Computed values

tetragonal Ga6P2As3Sb (P-4m2), +2% (001) biaxial strain / r²SCAN (remark: without LO-TO splitting) / maximum zone-center phonon frequency (no LO-TO splitting) 347 cm-1
W (Pm-3n) / MACE-MPA-0 (machine-learned potential) (remark: without LO-TO splitting) / maximum zone-center phonon frequency (no LO-TO splitting) 186 cm-1
tetragonal Cd3Mg2SeTe4 (I-4m2), 2 GPa / r²SCAN (remark: without LO-TO splitting) / maximum zone-center phonon frequency (no LO-TO splitting) 282 cm-1
Cs4Mg2SnSi (Amm2) / HSE (remark: without LO-TO splitting) / maximum zone-center phonon frequency (no LO-TO splitting) 353 cm-1